First-principles data

RPBE on r2SCAN+rVV10 geometries predicts that single Ta atom on free-standing ML 1T-TiS2 with a top-bottom S vacancy pair at the shortest possible separation (remark: the same calculation in r2SCAN+rVV10 missed its lab check; includes a lasting relaxation of the sheet; the empty opening is metastable; a lower state that displaces an atom of the sheet isn't counted) has a binding energy at the global-minimum site with respect to the free atom, positive if bound of 6.39 eV and an energy change from an adatom on the pristine sheet to the most stable site of -0.44 eV.
HSE06 on r2SCAN geometries gives an O atom (bonded to 1 In and 3 Zn; 3.82 Å from the defect) at an O vacancy holding two H (charge +2; as one H on metal and a hydroxyl; the missing O was bonded to 3 In and 1 Zn; nearest metals Zn at 2.1 Å, In at 2.1 Å, In at 2.2 Å, In at 2.7 Å and Zn at 2.8 Å) in amorphous In-Zn oxide (In:Zn = 1:3) (remark: such values missed their lab check; a learned potential made the glass) a ¹⁷O quadrupole coupling constant (C_Q) of 2.14 MHz.
HSE06 (relaxed in HSE06) gives F on O's site in amorphous In-Ga-Zn oxide (In:Ga:Zn = 2:3:1) (at an O site originally bonded to Ga at 1.91 Å, Zn at 1.95 Å, Zn at 1.98 Å, In at 2.20 Å) (remark: a learned potential made the glass; not checked against measurements; one site in one model; the ion has left its site, so it's more like an interstitial near a neutral vacancy; a lower form of another sort isn't counted) a (+1/-1) level's depth below the conduction band minimum of -0.15 eV.
r2SCAN predicts that lithium tantalate in No. 161 (LiNbO3-type structure, in uniaxial strain normal to (0001), lateral lattice held) has an elastic strain energy per atom under a tensile strain of 1.2% of 1.2 meV/atom, an elastic strain energy per atom under a tensile strain of 3% of 7.9 meV/atom, an elastic strain energy per atom under a tensile strain of 6% of 30.9 meV/atom and an elastic strain energy per atom under a tensile strain of 9% of 66.6 meV/atom.
HSE06 on r2SCAN geometries gives a Zn atom (bonded to 4 O; 3.12 Å from the defect) at interstitial H (charge -1; as a hydroxyl; nearest metals Zn at 2.4 Å, Zn at 2.4 Å, Zn at 2.6 Å, Zn at 2.6 Å and Zn at 2.7 Å) in amorphous Ga-Zn-O with Ga:Zn = 1:5 (remark: such values missed their lab check; a learned potential made the glass; metals trap two of the electrons, and in HSE06 such forms are almost never as stable as charge +1; includes a lasting rearrangement of the glass) a ⁶⁷Zn C_Q of 24.2 MHz.
HSE06+rVV10 on r2SCAN+rVV10 geometries predicts that one Sb atom on free-standing monolayer h-BN with a four-atom hole (one N and its three neighbours) (remark: not checked against measurements; the top is a crossing of two electronic states; assumes that the spin changes freely; leaving the opening costs more) has a penetration barrier through the sheet from the landing site of 0.07 eV.
rev-vdW-DF2 predicts that CH3O on Mo(110) with 7.1 preadsorbed F atoms per nm² (1.12 nm² cell) (remark: this method missed its lab check on clean surfaces) has a ΔE_f (vs. CH4(g), H2O(g), H2(g)) of -0.40 eV and a shift in adsorption energy vs. the clean surface (positive if weaker) of 0.13 eV.
HSE06 ΔSCF on r2SCAN+rVV10 geometries gives a Hf atom (in AlCl3HHfO2; bonded to O and 3 Cl, and to O of the surface) of the adsorbed product of the step Al-O-H* + HfCl4 → Al-O-HfCl3* + HCl (earlier: AlMe3 monomer binds at O-H and loses Me as CH4, then H2O replaces the grafted group's Me with OH, releasing CH4 (twice)) on low-cristobalite SiO2 (101) facet terminated by single silanols at 4.9/nm² (coverage 0.61 per nm²) (remark: its lab check passed, but had no case like this; its calibration, in a metal, may not carry over; the product may have lower forms; less sure for a transition metal in a compound) a Hf 4f7/2 BE (vs. E_vac of the adsorbate-free surface, one-point calibration to experiment) of 22.90 eV.
r2SCAN predicts that Hf0.5Zr0.5O2 (polar orthorhombic, Pca2_1) co-doped with Y on 6.25% and Ce on 3.12% of cation sites, with charge-compensating vacancies on 1.56% of the O sublattice (stress-free, one quasi-random Zr15Hf14Y2CeO63 cell, uniform polarization reversal with oxygen crossing the cation planes, through Pbcm) (remark: the same calculation in r2SCAN+rVV10 missed its lab check; real films switch at far lower fields) has an intrinsic coercive field from max. dE/dP along the path, forward switching of 16.6 MV/cm and an intrinsic coercive field for backward switching, from the steepest slope of the energy path of 20.6 MV/cm.
rev-vdW-DF2 predicts that one Ru atom on free-standing monolayer 1H-TaS2 with O in place of one S of the upper face (at the transition state for passing through) has a z (mid-plane of the sheet = 0) of -0.85 angstrom, a Ru Bader charge of 0.16 e, a Hirshfeld atomic spin moment, Ru of 0.00 μB, a total spin magnetic moment of 0 μB, a closest Ru–S distance of 2.32 angstrom and a closest Ru–Ta distance of 2.42 angstrom.
r2SCAN+rVV10 + harmonic transition-state theory on rescaled rev-vdW-DF2 geometries and vibrations predicts that inward migration of H at the RuAl(100) surface with Al termination (1.4 H atoms/nm², from its most stable site up to 2.15 Å deep to that 2.15 to 4.3 Å deep, no tunneling) (remark: not checked against measurements; has an imaginary mode, so a lower structure may lie near) has a log10 of the rate coefficient in 1/s at 200 °C of 9.2, a log10 of the rate coefficient in 1/s at 300 °C of 9.5 and a log10 of the rate coefficient in 1/s at 400 °C of 9.7.
rev-vdW-DF2//r2SCAN+rVV10 gives the reaction O-[C3H9Si]* + GaMe3 → O-GaMe2* + [C3H9Si]Me (GaMe3 = trimethylgallium) at a full inhibitor layer of (dimethylamino)trimethylsilane (bound by SiMe3(NMe2) + H* → SiC3H9* + C2H7N; 2.7 per nm²) on amorphous Al2O3 with 7.2 OH per nm² (1.11 nm² cell) (remark: not checked against measurements; one patch of a glass that a learned potential made; the slab has a lower form) a transition-state energy relative to the separated reactants of 1.42 eV, a barrier height measured from the adsorbed state of 1.96 eV, a reaction energy from the separated reactants to the adsorbed products of -0.07 eV and a reaction energy between isolated reactants and isolated products of 0.41 eV.
r2SCAN gives an In atom (neighbours O at 2.08, 2.12, 2.15, 2.15, 2.30 and 2.40 Å; nearest metal In at 3.16 Å; 4.42 Å from the defect) at an O vacancy (charge +1; the missing O was bonded to 2 Ga and 3 Zn; nearest metals Ga at 1.6 Å, Zn at 2.3 Å, Zn at 2.4 Å, Ga at 2.4 Å and Zn at 2.4 Å) in low-density non-crystalline InGaZnO4 (mass density 5.53 g/cm³) (remark: a learned potential made the glass; this form is never the stable one in HSE06) a s-channel spin population in the atom's projector augmented-wave sphere of 0.003 electrons, a p contribution to the atom's net spin in its projector augmented-wave (PAW) sphere of 0.002 electrons and a d spin density integrated over the atom's PAW sphere of 0.001 electrons.
PBEsol gives SrMgIn3 in No. 119 (r2SCAN structure) a specific Sharvin conductance, (001) plane of 0.237 ×10¹⁵ S/m², a specific Sharvin conductance, (100) plane of 0.335 ×10¹⁵ S/m², a specific Sharvin conductance, (110) plane of 0.366 ×10¹⁵ S/m², a specific Sharvin conductance, (101) plane of 0.327 ×10¹⁵ S/m² and a specific Sharvin conductance, (111) plane of 0.357 ×10¹⁵ S/m².
PBEsol ΔSCF on r2SCAN+rVV10 geometries gives an O atom (in C6H15O3Si; bonded to C and Si; one of 2 alike) of reacted Si(OEt)4 (split into C6H15O3Si (on Si) and C2H5O (on Si)) on bare Si(100) in the p(2×2) buckled-dimer reconstruction (coverage 0.85 per nm²) (remark: not checked against measurements; other products may be lower) a shift in oxygen 1s binding energy from that of oxygen bonded to carbon and silicon in tetraethoxysilane vapour of 0.16 eV.
HSE06 predicts that chlorine substituting for oxygen in amorphous indium gallium oxide with In:Ga = 2:1 (remark: a learned potential made the glass; not checked against measurements; some sites trap no further electrons; some of its traps are shallow in r2SCAN, and may ionise in a larger cell) has a std. dev. of the charge-state transition level ε(+1/-1) over sites of 0.31 eV.
HSE06 gives nickel on the silicon site in 4H-silicon carbide in No. 186 (4H polytype, charge -2, spin 1, on the hexagonal site of Si, about C3v symmetry, nucleus: C with 4 Si at 1.87 to 1.91 Å, 4.74 Å from the atom with the most spin, mean of 3 alike) a ¹³C isotropic hyperfine parameter a_iso of 0.66 MHz, an axial component b of the carbon-13 hyperfine tensor (A∥ = a + 2b) of 0.27 MHz, a spin density integrated over the atom's Voronoi cell of 0.002 electrons and a l = 1 component of the spin population in the atom's PAW sphere of 0.001 electrons.
r2SCAN+rVV10 predicts that a substrate-free Hf0.5Zr0.5O2 film 5 cation layers thick, cut parallel to the (201) plane of the antipolar Pbca crystal (indexed on a 10.0 × 5.2 × 5.1 Å cell, Hf and Zr in alternate planes, bare) (remark: not checked against measurements; it may have no barrier to the lower form; only metastable) has a σ_surf along the 5.24 Å cell vector (tension-positive convention) of -0.73 N/m, a τ_⊥ (surface stress normal to the 5.24 Å cell edge, tension positive) of 5.89 N/m and a magnitude of the surface shear stress along the 5.24 Å cell edge of 0.06 N/m.
r2SCAN ΔSCF on r2SCAN+rVV10 geometries predicts that a Hf atom (in HfI3; bonded to 3 I, and to 3 N of the surface) of reacted HfI4 (split into HfI3 (on N) and I (on Si)) on a-Si3N4 surface at coverages of 4.3 nm⁻² for NH2 and 4.3 nm⁻² for NH (coverage 0.86 per nm²) (remark: its lab check passed, but had no case like this; one small patch, and a learned potential made the glass; the surface is metastable, as it has a lower form; its calibration, in a metal, may not carry over; other products may be lower; less sure for a transition metal in a compound) has a Hf 4f7/2 BE (vs. E_vac of the adsorbate-free surface, one-point calibration to experiment) of 20.30 eV.
HSE06 gives zinc on the gallium site in gallium phosphide a Zn–P nearest-neighbour bond length for charge -1 of 2.35 angstrom and a displacement of Zn from the lattice site in charge state -1 of 0.00 angstrom.
LDA on rescaled PBEsol geometries predicts that the B step (close-packed, with a triangular microfacet) on the (111) surface of nickel disilicide (fluorite structure, unreconstructed, terrace ending in a whole Si-Ni-Si layer, one layer high, from the vicinal (110) surface with terraces 4.4 Å wide, third lowest-energy edge termination in PBEsol at midway chemical potentials, whose least coordinated atom is Si with 3 neighbours, with 1 more Si atom per period than the crystal and its terraces would have) (remark: the same calculation in r2SCAN+rVV10 missed its lab check) has a formation energy per step period at the center of the chemical potential range bounded by the pure elements of 1512 meV, a step energy per unit length at chemical potentials midway between the pure-element limits of 398.7 meV/Å, an E_step per period (Ni-rich, μ_Ni = μ of pure Ni) of 1857 meV and an E_step per period (Si-rich, μ_Si = μ of pure Si) of 1167 meV.
optB86b-vdW on r2SCAN geometries predicts that Cu on Ta's site in Ta4N5 in I4/m (remark: not checked against measurements) has a solution energy of Cu relative to bulk Cu and bulk Ta of 3.68 eV.
RPBE//rev-vdW-DF2 gives the reaction Ru(EtCp)* → Ru* + (EtCp)* on Ru(10-15) a reaction barrier measured from the adsorbed reactant of 1.28 eV.
r2SCAN gives Zn substituting for Co at the Σ11 (113)[1-10] symmetric tilt grain boundary in fluorite CoSi2 (one solute atom per 0.94 nm²) (remark: not checked against measurements) an energy of the solute at its most stable segregation site minus that on a substitutional site in bulk CoSi2 of -0.35 eV.